Computed values

| crystal | symmetry | case | theory | distance from the Nb atom to its nearest neighbour, P (charge +2) [Å] | displacement of the Nb atom from the lattice site (charge +2) [Å] | distance from the Nb atom to its nearest neighbour, P (charge +1) [Å] | displacement of the Nb atom from the lattice site (charge +1) [Å] | distance from the Nb atom to its nearest neighbour, P (charge 0) [Å] | displacement of the Nb atom from the lattice site (charge 0) [Å] |
|---|---|---|---|---|---|---|---|---|---|
| GaAl3P4 | P-43m, #215 | Nb_Ga, alloy with an ordered atomic arrangement | HSE | 2.40 | 0.02 | 2.43 | 0.01 | 2.45 | 0.01 |
| InAl3P4 | P-43m, #215 | Nb_Al, alloy with an ordered atomic arrangement | r²SCAN | 2.41 | 0.02 | 2.45 | 0.01 | 2.48 | 0.01 |